Calculated properties

| Compound | System | Method | Remark | Thermodynamic energy threshold E_thr at 0 K [eV] |
|---|---|---|---|---|
| the gas-phase dissociative electron attachment e⁻ + Hf(NMe2)3(OEt) → Hf(NMe2)3⁻ + OEt | - | B2GP-PLYP-D3(BJ)//ωB97X-D3(BJ) | not checked against measurements; a structure keeps a stray imaginary mode | 5.15 |
| gas-phase EI fragmentation pathway B(CF3)2 + e⁻ → [B(CF3)]⁺ + CF3 + 2e⁻ | - | B2GP-PLYP-D3(BJ)//ωB97X-D3(BJ) | not checked against measurements | 13.37 |
| dissociative (e,2e) reaction of gas-phase RhOBr2 leading to neutral RhOBr and the Br⁺ ion | - | B2GP-PLYP-D3(BJ)//ωB97X-D3(BJ) | not checked against measurements | 14.26 |
| reaction GeFBr(g) + e⁻ → GeF⁺(g) + Br⁻(g) + e⁻ | - | PBE0-D3(BJ)//ωB97X-D3(BJ) | not checked against measurements | 7.94 |
| NH2⁻ formation from Bi(NH2)2 by gas-phase DEA with loss of neutral Bi(NH2) | - | PBE0-D3(BJ)//ωB97X-D3(BJ) | not checked against measurements | 1.39 |
| gas-phase dissociative ionization e⁻ + c-C5F8 → C5F7⁺ (SMILES F[C]1C(F)=C(F)C(F)(F)C1(F)F) + F + 2 e⁻ | parent molecule: octafluorocyclopentene | PBE0-D3(BJ)//ωB97X-D3(BJ) | - | 12.95 |
| gas-phase ion-pair formation e⁻ + CH2CHO → CH2=C=O⁺ + H⁻ + e⁻ | parent molecule: vinoxy radical | r²SCAN-D4//ωB97X-D3(BJ) | not checked against measurements | 10.36 |
| the gas-phase dissociative electron attachment e⁻ + SiH2(OMe)2 → SiH2(OMe) + OCH3⁻ | - | PBE0-D3(BJ)//ωB97X-D3(BJ) | not checked against measurements | 3.35 |
| the gas-phase ion-pair formation e⁻ + SeH(SiH3) → Se(SiH3)⁺ + H⁻ + e⁻ | - | r²SCAN-D4//ωB97X-D3(BJ) | not checked against measurements | 11.65 |
| the gas-phase ion-pair formation e⁻ + MoO2S → MoOS⁺ + O⁻ + e⁻ | - | B2GP-PLYP-D3(BJ)//ωB97X-D3(BJ) | not checked against measurements | 12.82 |
| gas-phase dissociative ionization e⁻ + ZrCl(NMe2) → Zr(NMe2)⁺ (rearranged) + Cl + 2 e⁻ | - | B2GP-PLYP-D3(BJ)//ωB97X-D3(BJ) | not checked against measurements; a ground state's spin is unsure | 10.92 |
| the gas-phase ion-pair formation e⁻ + XeF → Xe⁺ + F⁻ + e⁻ | - | ωB97M-V//ωB97X-D3(BJ) | not checked against measurements | 8.87 |
| gas-phase ion-pair formation e⁻ + nBuSH → CH3CH2CH2CHSH⁺ + H⁻ + e⁻ | parent molecule: 1-butanethiol | ωB97M-V//ωB97X-D3(BJ) | not checked against measurements | 9.84 |
| gas-phase dissociative electron attachment e⁻ + HfPh(OMe)3 → HfPh(OMe)2⁻ + OCH3 | - | ωB97M-V//ωB97X-D3(BJ) | not checked against measurements | 4.90 |
| gas-phase ionizing electron–HOCH2CH2OH collision yielding H + HOCH2CH2O⁺ + 2e with the ion in a rearranged structure | parent molecule: ethylene glycol | ωB97M-V//ωB97X-D3(BJ) | - | 10.83 |
| gas-phase EI fragmentation pathway Ir(CO)3(NO) + e⁻ → [Ir(CO)2(NO)]⁺ + CO + 2e⁻ | - | B2GP-PLYP-D3(BJ)//ωB97X-D3(BJ) | not checked against measurements | 10.64 |
| dissociative (e,2e) reaction of gas-phase MoOS2 leading to neutral MoOS and the S⁺ ion | - | CCSD(T)//ωB97X-D3(BJ) | not checked against measurements; some of this molecule's thresholds have a large triples correction | 14.53 |
| gas-phase ion-pair formation e⁻ + SiCl(NHMe) → Si(NHMe)⁺ + Cl⁻ + e⁻ | - | ωB97M-V//ωB97X-D3(BJ) | not checked against measurements | 7.47 |
| dissociative (e,2e) reaction of gas-phase ReO(NH2) leading to neutral Re(NH2) and the O⁺ ion | - | ωB97M-V//ωB97X-D3(BJ) | not checked against measurements | 20.40 |
| gas-phase dissociative ionization e⁻ + Si(NMe2)2(OMe) → Si(NMe2)(OMe) + NMe2⁺ + 2 e⁻ | - | B2GP-PLYP-D3(BJ)//ωB97X-D3(BJ) | not checked against measurements; a ground state's spin is unsure; the ion is taken intact, though it has a lower isomer | 10.70 |
| gas-phase dissociative ionization e⁻ + Ir(hfac)(CO) → Ir(CO) + hfac⁺ (rearranged) + 2 e⁻ | hfac: hexafluoroacetylacetonato | PBE0-D3(BJ)//ωB97X-D3(BJ) | not checked against measurements | 13.79 |
| gas-phase dissociative ionization e⁻ + BH3(thf) → BH2(thf)⁺ + H + 2 e⁻ | thf: tetrahydrofuran | B2GP-PLYP-D3(BJ)//ωB97X-D3(BJ) | not checked against measurements | 8.81 |
| gas-phase ion-pair formation e⁻ + SiMe(OH)3 → SiMe(OH)2⁺ + OH⁻ + e⁻ | - | r²SCAN-D4//ωB97X-D3(BJ) | not checked against measurements | 10.39 |
| dissociative (e,2e) reaction of gas-phase PH3 leading to neutral PH2 and the H⁺ ion | - | PBE0-D3(BJ)//ωB97X-D3(BJ) | not checked against measurements | 17.00 |